formula, space group, case, method, remark, result
PtPd8 (001) surface, No. 139, 5.8 Å film, r²SCAN, doubtful, density of states N(E) averaged over approximately EF ± 0.2 eV 2.194 states/eV per atom
LaCo4B, No. 191, "Ba replacing La (20-fold site), 1 in 6", HSE06, doubtful: it includes the strain energy of another functional's geometry, energy of substitution -1.27 eV
Sn2GeSi9, No. 1, "neutral Sn interstitial, 24-atom cell, from the pure elements", r2SCAN-L, doubtful: it includes the strain energy of another functional's geometry, energy of formation 4.12 eV
MgSc2Sn, P4/mmm, "neutral Sc-on-Sn antisite, 32-atom cell", PBEsol, -, density of states N(E) averaged over approximately EF ± 0.4 eV 1.040 states/eV per atom
Ra2ScSbO6, No. 225, "Hf replacing Sc, 1 in 4", PET-MAD-S 1.6 (machine-learned potential), -, energy of substitution 1.02 eV
CsCuSe, Cmcm, "(100) surface, 10.9 Å film", mBEEF, doubtful: it includes the strain energy of another functional's geometry, specific surface energy 0.27 J/m^2
ZrAu2, -, "(110) film, about 10 Å thick, with Ag for the outermost Au", PBEsol, -, density of states N(E) averaged over approximately EF ± 0.2 eV 0.737 states/eV per atom
Li2HgHF6, No. 12, -, PET-MAD-S 1.6 (machine-learned potential), -, ΔHf -2.13 eV atom⁻¹